Ge5Si3C6 (Cm), +2% biaxial strain in the (001) plane by DFT-r2SCAN -> electronic density of states near the Fermi level (within about 0.4 eV) 0.068 states/eV per atom, half-trace of the in-plane stress tensor (compression negative) 5.770 GPa
cubic quadruple perovskite SrMn7O12 by DFT-PBEsol -> electronic density of states near the Fermi level (within about 0.4 eV) 0.318 states/eV per atom, highest spin moment of any atom 3.732 μB
Fe2TlS3 (Cmcm, orthorhombic) by v2-sregTM -> electronic density of states near the Fermi level (within about 0.4 eV) 0.592 states/eV per atom
AuSnSb (P213, cubic), (001) in-plane biaxial strain of +1% by DFT-PBEsol -> electronic density of states near the Fermi level (within about 0.4 eV) 0.426 states/eV per atom, E_strain 2.281 meV atom⁻¹, half-trace of the in-plane stress tensor (compression negative) 1.448 GPa
PdCrSe4 (P2/m, monoclinic), non-spin-polarized by mBEEF -> electronic density of states near the Fermi level (within about 0.4 eV) 0.764 states/eV per atom
BaSrIrO4 (I4mm, tetragonal) by DFT-r2SCAN (remark: doubtful: the cells may be in different spin or electronic states, so their differences needn't come from the stated change) -> electronic density of states near the Fermi level (within about 0.4 eV) 0.348 states/eV per atom
In4Al2N5As (P3m1, trigonal), at the lattice parameters of In4Ga2N5As by OFR2 -> electronic density of states near the Fermi level (within about 0.4 eV) 0.185 states/eV per atom
TaMo3O8 (R-3), on the lattice of TaRu3O8 by MS0 -> electronic density of states near the Fermi level (within about 0.4 eV) 0.217 states/eV per atom, spin polarization near the Fermi level 93.18 %, highest spin moment of any atom 2.036 μB
Hf3TaAl2C2 (P-3m1, trigonal), P-3m1 ordered phase, 17% dissimilar pairs by v2-sregTM -> electronic density of states near the Fermi level (within about 0.4 eV) 0.309 states/eV per atom
CsLiAgF6 (P-31c, trigonal) by DFT-r2SCAN (remark: doubtful: the average over energy may be far from the value at the Fermi level itself, and can even change the other way) -> electronic density of states near the Fermi level (within about 0.4 eV) 0.603 states/eV per atom
AgIrPt4Al8 (P2/m, monoclinic) by SCAN -> electronic density of states near the Fermi level (within about 0.4 eV) 0.246 states/eV per atom
La4PdIrSn8 (Cm, monoclinic) by vdW-DF-cx -> electronic density of states near the Fermi level (within about 0.4 eV) 0.501 states/eV per atom